DFT (LDA) predicts that Zr2InAl [I-4m2, tetragonal] (remark: doubtful: it includes the strain energy of another functional's geometry) has an energy of formation of -0.37 eV per atom.
DFT-r2SCAN predicts that RaSr2Cd6As6 [P-31m, trigonal] has an energy of formation of -0.76 eV per atom.
DFT-r2SCAN gives Ag5Cu4 [R3, rhombohedral] an energy of formation of 0.12 eV per atom.
DFT-PBEsol gives U3WN8 [Pm-3m, cubic] an energy of formation of -0.96 eV per atom.
DFT (LDA) predicts that SrGe2P2 [R-3m, rhombohedral] (remark: doubtful: it includes the strain energy of another functional's geometry) has an energy of formation of -0.47 eV per atom.
DFT (LDA) gives LiLuSTe [P3m1, trigonal] (remark: doubtful: it includes the strain energy of another functional's geometry) an energy of formation of -1.54 eV per atom.
DFT-r2SCAN predicts that Ta6Co7 [R-3m] has an energy of formation of -0.13 eV per atom.
MACE-MPA-0 (machine-learned potential) gives Fe5Pt4Ni7 [Pmmm, orthorhombic] an energy of formation of -0.16 eV per atom.
DFT-PBEsol gives ScZr5Rh6 [Cmmm, orthorhombic] an energy of formation of -0.79 eV per atom.
AM05 gives Li2TlAsSe2S2 [Fmm2] an energy of formation of -0.57 eV per atom.
MS0 predicts that Sc4RhGa3 [P4/mmm, tetragonal] (remark: doubtful: it includes the strain energy of another functional's geometry) has an energy of formation of -0.75 eV per atom.
MACE-MPA-0 (machine-learned potential) predicts that La6IrRhO14 [C2/m, monoclinic] has an energy of formation of -2.79 eV per atom.
DFT-HSE06 predicts that Ag2ZnAsSe2S2 [C2] (remark: doubtful: it includes the strain energy of another functional's geometry) has an energy of formation of -0.23 eV per atom.
BEEF-vdW predicts that SrLaGe4 [I-4m2] (remark: doubtful: it includes the strain energy of another functional's geometry) has an energy of formation of -0.53 eV per atom.
PET-MAD-S 1.6 (machine-learned potential) gives Cd2Si2P3As [C2, monoclinic] an energy of formation of -0.26 eV per atom.
TPSS predicts that Cd5ZnS5Te [Cm, monoclinic] (remark: doubtful: it includes the strain energy of another functional's geometry) has an energy of formation of -0.57 eV per atom.
r2SCAN+D3(BJ) predicts that SrSnF6 [Fm-3m, cubic] has an energy of formation of -3.33 eV per atom.
HSE06+D3(BJ) predicts that an isolated sheet of HfSn2S4Se2 [C2/m, monoclinic] (1 layer) (remark: doubtful: it includes the strain energy of another functional's geometry) has an energy of formation of -0.78 eV per atom.
r2SCAN+D3(BJ) predicts that AuBi2F12 [P-1, triclinic] has an energy of formation of -1.77 eV per atom.
r2SCAN+D4 predicts that SbPS3 [Pmn2_1, orthorhombic] (remark: doubtful: it includes the strain energy of another functional's geometry) has an energy of formation of -0.18 eV per atom.
MACE-MPA-0 (machine-learned potential) gives WSeTe [C2/m, monoclinic] (remark: doubtful: it includes the strain energy of another functional's geometry) an energy of formation of -0.33 eV per atom.
DFT-PBEsol predicts that HgGeSe [P3m1] has an energy of formation of -0.11 eV per atom.
MS0 gives Zr2FePtSbAs [Cc, monoclinic] (remark: doubtful: it includes the strain energy of another functional's geometry) an energy of formation of -0.88 eV per atom.
DFT-r2SCAN gives BaCaZnP2 [Cmc2_1, orthorhombic] an energy of formation of -1.16 eV per atom.